Simulation summary

Task: estimate the DLPNO-CCSD(T)/CBS//B3LYP-D4 plus ωB97M-V/SMD solvation with no outer waters result for the aqueous equilibrium [Co(C2H4NO2)(H2O)4]²⁺ + C2H4NO2⁻ ⇌ [Co(C2H4NO2)2(H2O)2]⁺ + 2 H2O (ligand, in any protonation state: glycinate) (remark: the same calculation in ωB97M-V/SMD missed its lab check; the method's mean absolute error on like measurements is 9.5 log units).
Answer: log10 of the complex formation constant at 25 °C 24.3

Task: estimate the HSE06 result for Pt_Mg in Mg1 Se4 Zn3 in P-43m (an ordered alloy).
Answer: nearest-neighbour Pt–Se distance, charge state +1 2.47 Å, distance of the Pt atom from the lattice site, charge +1 0.00 Å, nearest-neighbour Pt–Se distance, charge state 0 2.47 Å, distance of the Pt atom from the lattice site, charge 0 0.28 Å, nearest-neighbour Pt–Se distance, charge state -1 2.48 Å and distance of the Pt atom from the lattice site, charge -1 0.03 Å

Q: What does HSE06 ΔSCF on r²SCAN geometries give for Ag_Hf in baddeleyite-type HfO2 (charge +1, atom: O with 3 Hf at 2.06 to 2.12 Å, 2.8 Å from the defect) (remark: such values missed their lab check)?
A: The O 1s BE shift referenced to the same crystallographic site in the pristine host is -0.51 eV and the O 1s BE shift referenced to the mean over O sites in the pristine host is -0.25 eV.

Task: estimate the HSE06 on r²SCAN+rVV10 geometries result for t-phase HfO2 (P42/nmc) with 6.25% Na (cation-site basis) and 4.69% compensating O vacancies (O-site basis) (stress-free, one quasi-random Hf30Na2O61 cell) (remark: not checked against measurements; the tetragonal cell is distorted, and is tetragonal only on average).
Answer: theoretical electronic band gap (counting any defect levels) 6.0 eV

Task: estimate the harmonic transition-state theory on rev-vdW-DF2 result for H loss from SiH3Cl* to give SiH2Cl* and H* on the Si-terminated (111) facet of NiSi2 already carrying 15.6 Si adatoms per nm² (1.15 nm² cell) (remark: this method missed its lab check on clean surfaces' barriers).
Answer: log10 k_fwd (s⁻¹) at 200 °C 4.1, log10 k_fwd (s⁻¹) at 300 °C 5.4, log10 k_fwd (s⁻¹) at 400 °C 6.3 and log10 γ at 300 °C, γ = reaction probability per gas-surface collision -7.3

Q: What does PBEsol give for a random distribution of F on the Ru sublattice of Ru1 Si1 in Pm-3m (6.1 per 100 lattice sites, or 12% of the Ru sites) (remark: many defects may have changed form on relaxing)?
A: The root-mean-square displacement of atoms from their ideal lattice positions is 0.27 Å and the largest principal strain against the perfect crystal at equal volume, in any cell, uncertain by up to 2 points is 1.0 %.

Q: What does HSE06 give for Mg on Al's site next to Zn on Al's site in wurtzite AlN in P63mc (charge 0, spin 1, about Cs symmetry, nucleus: N with 3 Al at 1.92 to 1.93 Å and 1 Zn at 2.13 Å, 3.36 Å from the atom with the most spin)?
A: The net p-electron spin within the atom's projector augmented-wave sphere is 0.392 electrons.

Task: estimate the HSE06-D3(BJ) result for the band of the bend of OH bonded to Si (mixed with the Si-O stretch of OH bonded to Si; motion of the slab's own bonds; 4 modes per cell) at the reacting site after the step O-SiMe3* + SiCl4 → O-SiCl3* + SiMe3Cl (earlier: SiMe3(NMe2) binds at O-H and loses NMe2 as HNMe2) on Q³ α-cristobalite SiO2(101) surface (4.9 SiOH nm⁻²) (1.6 nm² cell) (remark: such values missed their lab check in r2SCAN+rVV10; the product may have lower forms).
Answer: intensity-weighted mean harmonic frequency 888 1/cm

Q: What does HSE06-D3(BJ)//r²SCAN+rVV10 give for the etch step (*N)2SiF2 + HF(g) → (*N)SiF3 + *NH (HF breaking the Si-N back bond; once the site has reacted with 1 HF; the site also has a dative bond to *NH2) on (0001) face of beta-Si3N4 carrying 6.0 OH and 6.0 NH groups per square nanometer (1.50 nm² cell) (remark: r2SCAN+rVV10 missed its lab check on barriers; the saddle covers only part of the step; the surface is metastable, as it has a lower form)?
A: The energy barrier from the adsorbed reactants to the transition state is 0.85 eV, the transition state energy ETS referenced to the free reactants is 0.20 eV and the reverse barrier is 1.04 eV.

Task: estimate the ωB97M-V/SMD//B3LYP-D4 result for the aqueous cleavage of the Si-C bond of Si(OH)2-CH2 in the ring Si(OH)2CH2(SiH2CH2) (a cluster model of SiC or SiCO) by HF (3 further explicit waters, etchant at 1 mol/L, associative path) (remark: this method missed its lab check).
Answer: in vacuo electronic energy contribution to the free energy of activation at 25 °C 78.3 kJ mol⁻¹, solvation contribution to the Gibbs free energy of activation (implicit solvent, 25 °C) -42.9 kJ mol⁻¹, ΔZPE term of the free-energy barrier ΔG‡ at 25 °C 6.3 kJ mol⁻¹, finite-temperature enthalpy correction to the Gibbs free energy barrier (without ZPVE) at 25 °C -2.7 kJ mol⁻¹ and entropy correction (-TΔS) to the Gibbs activation energy at 25 °C 56.9 kJ mol⁻¹

Task: estimate the r2SCAN result for an additional gold atom in the amorphous Si2N2O matrix (charge 0, mean over cells' lowest sites) (remark: not checked against measurements; a learned potential made the glass; charge or spin leaves the guest in some cells).
Answer: solution energy relative to bulk Au 2.42 eV and E_sol vs. isolated Au atom -1.01 eV

Task: estimate the DD-r²SCAN result for the Y_Zr–Y_Zr center in m-ZrO2 (in its lowest form at each charge) (remark: not checked against measurements).
Answer: V_rel (q = 0) 12.7 Å³, dE_f/dε for biaxial strain in the (001) plane, tension positive, q = 0 -268 meV/% and strain derivative of the defect formation energy under uniaxial tension along [100], charge state 0 -119 meV/%

Q: What does rev-vdW-DF2//r²SCAN+rVV10 give for the reaction 1/2 N2(g) → N(surface) on N-covered Si(100) at 1.7 N atoms/nm², starting from the clean p(2×2) buckled-dimer surface (1.18 nm² cell) (remark: r2SCAN+rVV10 missed its lab check on metals; a rebuilt layer, which a real surface needn't reach)?
A: The average reaction energy from zero to this coverage is -1.16 eV.

Task: estimate the HSE06 result for the P_N–Mn_Ga center in Ga1 N1 (charge 0, spin 2, about C3v symmetry, nucleus: Mn with 3 N at 1.99 Å and 1 P at 2.24 Å, part of the defect and with the most spin) (remark: transition-metal guests' couplings missed their lab check; the orbital term is left out, and may be large).
Answer: manganese-55 hyperfine tensor eigenvalue closest to zero -58.5 MHz, intermediate-magnitude principal value of the ⁵⁵Mn hyperfine tensor -58.5 MHz, A(⁵⁵Mn) principal value of largest magnitude -139 MHz and contact hyperfine coupling of manganese-55 arising from core spin polarization -241 MHz

Task: estimate the HSE06 on r²SCAN geometries result for an O atom (bonded to 4 In; 3.79 Å from the defect) at interstitial H (charge -1; as a hydroxyl; nearest metals Ga at 2.4 Å, In at 2.6 Å, In at 2.7 Å, In at 2.7 Å and In at 3.2 Å) in amorphous In-Ga-Zn oxide (In:Ga:Zn = 10:1:1) (remark: such values missed their lab check; a learned potential made the glass; metals trap two of the electrons, and in HSE06 such forms are almost never as stable as charge +1; includes a lasting rearrangement of the glass).
Answer: ¹⁷O C_Q 1.42 MHz

Task: estimate the RPBE//r²SCAN+rVV10 result for the reaction Hf* + 4 F* + 4 HCOOH(g) → Hf vacancy + Hf(HCOO)4(g) + 4 HF(g) at a top Hf atom (originally bonded to 6 F; already out on the surface, 6.3 Å from its lattice site) on F-terminated m-HfO2(-111) (18.3 F nm⁻²) (in a rebuilt form of the surface, 1.31 nm² cell) (remark: r2SCAN+rVV10 missed its lab check on which materials etch; the last uptake includes an O atom's return to its site; the surface has many rebuilt forms, and lower ones may exist; the surface is metastable, as it has a lower form).
Answer: energy of the overall reaction per atom removed 2.61 eV

Q: What does r²SCAN ΔSCF on r²SCAN+rVV10 geometries give for an N atom (bonded to 2 C and Si, and to Zn of the surface) of intact adsorbed SiMe3(NMe2) on hydroxylated wurtzite ZnO(0001), with 5.6 bridging OH per nm² (coverage 0.92 per nm²) (remark: not checked against measurements; the slab has an unscreened polarization field; a bond of the surface opens)?
A: The N 1s core-level shift relative to N bonded to 2 C and one Si in gas-phase SiMe3(NMe2) is -0.72 eV, the ΔBE_initial(N 1s) vs. N bonded to 2 C and Si in SiMe3(NMe2)(g) is 0.83 eV and the electronic relaxation component of the N 1s core-electron binding energy (CEBE) shift from N coordinated by 2 C and one Si in gas-phase N,N-dimethyltrimethylsilylamine is -1.55 eV.

Q: What does HSE06 on r²SCAN geometries give for an In atom (bonded to 6 O; 4.00 Å from the defect) at interstitial H (charge +1; as a hydroxyl; nearest metals Ga at 2.3 Å, Ga at 2.5 Å, In at 2.8 Å, Ga at 2.8 Å and In at 3.3 Å) in In-Ga-O in the amorphous phase (In:Ga at. ratio 1:5) (remark: such values missed their lab check, which had only other elements; a learned potential made the glass; includes a lasting rearrangement of the glass)?
A: The QCC C_Q for In-115 is 223 MHz.

Q: What does r2SCAN give for Rh migration by the vacancy mechanism in MoSi2 in I4/mmm (starting from Rh on Si's site and a vacancy of Si, whose lowest pair has Rh moved to Mo's site, rich limits set by the pure elements or spontaneous vacancies, ignoring other compounds) (remark: this method missed its lab check; may not be converged with the cell's size; an upper bound; diffusion in real samples may be far faster)?
A: The Q with thermal equilibrium vacancies (Mo-rich limit) is 2.05 eV and the Q with thermal equilibrium vacancies (Si-rich limit) is 2.75 eV.

Task: estimate the ωB97X-D3(BJ) result for the transition state of the gas-phase abstraction Rh(acac)(cod) + CH3 → Rh(cyclo[CH2CH2CHCHCH2CHCHCH])(acac) + CH4 (doublet path; acac: acetylacetonate, cod: 1,5-cyclooctadiene).
Answer: breaking C–H bond length 1.27 Å, Mayer bond order (MBO) of the C–H bond being broken 0.57, forming C–H bond length 1.44 Å and MBO(C···H) for the bond being formed 0.48

Q: What does r²SCAN+rVV10//rev-vdW-DF2 give for the reaction CoI* → Co* + I* on Co/Si-terminated CoSi2(110) (remark: this method puts whole depositions too far uphill)?
A: The reaction energy with each species adsorbed separately is -0.27 eV.

Task: estimate the RPBE + harmonic transition-state theory on rescaled r²SCAN geometries and vibrations result for interstitial I diffusion in Mo in Im-3m (under 1 bar of I2, as if the solution stayed dilute and no compound formed) (remark: not checked against measurements; the small cell strains the interstitial, raising its energy; the small cell strains the saddle, raising its energy).
Answer: log10 P (permeability in atoms/m/s, T = 100 °C) -134.9, log10 P (permeability in atoms/m/s, T = 400 °C) -67.4 and log10 P (permeability in atoms/m/s, T = 800 °C) -36.0

Q: What does binary-encounter-Bethe (BEB) theory on G0W0 levels//ωB97X-D3(BJ) give for gaseous AlCl(OiPr) (name: chloro(isopropoxo)aluminium) (remark: not checked against measurements)?
A: The total electron impact ionisation cross-section at 10 eV is 0.176 Å², the total electron impact ionisation cross-section at 12 eV is 0.633 Å², the total electron impact ionisation cross-section at 15 eV is 2.47 Å², the total electron impact ionisation cross-section at 20 eV is 6.39 Å², the total electron impact ionisation cross-section at 30 eV is 11.8 Å² and the total electron impact ionisation cross-section at 50 eV is 16.0 Å².

Task: estimate the RPBE//rev-vdW-DF2 result for the reaction Al(N(CH3)2)2(iPr-amd)* → Al(N(CH3)2)(iPr-amd)* + N(CH3)2* on Al/Cu-terminated θ-CuAl2(101) (iPr-amd: N,N'-diisopropylacetamidinate).
Answer: ETS − E(gas-phase reactant) 0.49 eV